Simulation summary

We ran r2SCAN on O2Ti (P-3m1, #164) and found that its ρ is 3.64 g cm⁻³ and its cohesive energy of the solid is 6.61 eV atom⁻¹. Measurements on O2Ti (phase not stated) find a cohesive energy of 435 kcal/mol. Measurements on O2Ti (rutile, P42/mnm) find a density of 4.26 g/cm³ (specific gravity).

We ran r2SCAN on CPt2Ta2 (P-3m1, #164) and found that its ρ is 17.44 g cm⁻³, its E_hull (compound itself excluded from the hull) is 199 meV atom⁻¹, its cohesive energy of the solid is 7.51 eV atom⁻¹ and its density of states at the Fermi level is 0.79 per eV per atom.

We ran r2SCAN+rVV10 on AgAlI4 (Pnma) and found that its ρ is 4.66 g cm⁻³ and its cohesive energy of the solid is 2.72 eV atom⁻¹.

We ran r2SCAN on Cu3In2 (P-3m1, #164) and found that its ρ is 8.40 g cm⁻³, its E_hull (compound itself excluded from the hull) is 45 meV atom⁻¹, its cohesive energy of the solid is 3.30 eV atom⁻¹ and its density of states at the Fermi level is 0.23 per eV per atom.

When Cs2F6GaIn (R3, #146) is calculated with r2SCAN+rVV10, the ρ is 4.71 g cm⁻³, the E_hull (compound itself excluded from the hull) is 66 meV atom⁻¹ and the cohesive energy of the solid is 4.06 eV atom⁻¹.

We ran r2SCAN+rVV10 on Al2C11In2O6Si11 (P3m1, #156) and found that its ρ is 3.98 g cm⁻³, its E_hull (compound itself excluded from the hull) is 214 meV atom⁻¹ and its cohesive energy of the solid is 6.17 eV atom⁻¹.

When O18Sr17 (P-6m2, #187) is calculated with r2SCAN, the ρ is 4.66 g cm⁻³, the E_hull (compound itself excluded from the hull) is 143 meV atom⁻¹ and the cohesive energy of the solid is 5.09 eV atom⁻¹.

When UO2Cl2·H2O (P2_1/m, #11) (NSP calculation) is calculated with r2SCAN+rVV10, the ρ is 4.46 g cm⁻³ and the cohesive energy of the solid is 4.81 eV atom⁻¹.

When LaPd5Hg4 (Cmmm) is calculated with r2SCAN, the ρ is 12.71 g cm⁻³, the E_hull (compound itself excluded from the hull) is 100 meV atom⁻¹, the cohesive energy of the solid is 3.00 eV atom⁻¹ and the density of states at the Fermi level is 0.32 per eV per atom.

We ran r2SCAN on Au2CMo2O2 (R-3m, #166) and found that its ρ is 11.27 g cm⁻³, its E_hull (compound itself excluded from the hull) is 86 meV atom⁻¹, its cohesive energy of the solid is 5.35 eV atom⁻¹ and its density of states at the Fermi level is 0.13 per eV per atom.

When SnGe9 (P-1) is calculated with r2SCAN, the ρ is 5.35 g cm⁻³, the E_hull (compound itself excluded from the hull) is 14 meV atom⁻¹ and the cohesive energy of the solid is 3.79 eV atom⁻¹.

We ran r2SCAN+rVV10 on AuO4Sb (P2/m, #10) and found that its ρ is 7.97 g cm⁻³, its E_hull (compound itself excluded from the hull) is 46 meV atom⁻¹ and its cohesive energy of the solid is 3.90 eV atom⁻¹.

When AgAl6B60La11 (Pmm2, #25) is calculated with r2SCAN, the ρ is 4.63 g cm⁻³, the E_hull (compound itself excluded from the hull) is 22 meV atom⁻¹, the cohesive energy of the solid is 6.20 eV atom⁻¹ and the density of states at the Fermi level is 0.16 per eV per atom.

When GaNb2O5 (P-1, #2) is calculated with r2SCAN, the ρ is 4.16 g cm⁻³, the cohesive energy of the solid is 6.13 eV atom⁻¹ and the density of states at the Fermi level is 0.163 per eV per atom.

When AlAsMg10P20Si8 (I-4, #82) is calculated with r2SCAN, the ρ is 2.34 g cm⁻³, the E_hull (compound itself excluded from the hull) is 35 meV atom⁻¹ and the cohesive energy of the solid is 3.72 eV atom⁻¹.

We ran PBEsol on Mg3In2Si3O12 (Pnma) and found that its ρ is 4.16 g cm⁻³ and its E_hull (compound itself excluded from the hull) is 19 meV atom⁻¹.

We ran r2SCAN+rVV10 on HLi2O4V (P2_1, #4) and found that its ρ is 2.66 g cm⁻³ and its cohesive energy of the solid is 4.99 eV atom⁻¹.

We ran r2SCAN on Br5Cu2Sn (I4/m, #87) and found that its ρ is 4.77 g cm⁻³, its E_hull (compound itself excluded from the hull) is 48 meV atom⁻¹, its cohesive energy of the solid is 2.75 eV atom⁻¹ and its density of states at the Fermi level is 0.53 per eV per atom.

When PdGe2 (Pnnm) is calculated with r2SCAN, the ρ is 7.92 g cm⁻³, the E_hull (compound itself excluded from the hull) is 103 meV atom⁻¹, the cohesive energy of the solid is 4.13 eV atom⁻¹ and the density of states at the Fermi level is 0.34 per eV per atom.

When Br7PbRb8 (P-43m, #215) is calculated with r2SCAN+rVV10, the ρ is 3.70 g cm⁻³, the E_hull (compound itself excluded from the hull) is 19 meV atom⁻¹ and the cohesive energy of the solid is 3.02 eV atom⁻¹.

When N50Nb29Ni (Amm2, #38) is calculated with r2SCAN, the ρ is 5.61 g cm⁻³, the E_hull (compound itself excluded from the hull) is 60 meV atom⁻¹, the cohesive energy of the solid is 6.35 eV atom⁻¹ and the density of states at the Fermi level is 0.14 per eV per atom.

When Ta11ReGe24 (C222) is calculated with r2SCAN, the ρ is 11.36 g cm⁻³, the E_hull (compound itself excluded from the hull) is 60 meV atom⁻¹, the cohesive energy of the solid is 5.38 eV atom⁻¹ and the density of states at the Fermi level is 0.31 per eV per atom.

We ran r2SCAN+rVV10 on TlBaCaY(C2O4)4·8H2O (I-4, #82) and found that its ρ is 2.75 g cm⁻³ and its cohesive energy of the solid is 4.94 eV atom⁻¹.

We ran r2SCAN on FeMn3Si4 (R3, #146) and found that its ρ is 5.96 g cm⁻³, its E_hull (compound itself excluded from the hull) is 21 meV atom⁻¹, its cohesive energy of the solid is 4.44 eV atom⁻¹ and its density of states at the Fermi level is 0.29 per eV per atom.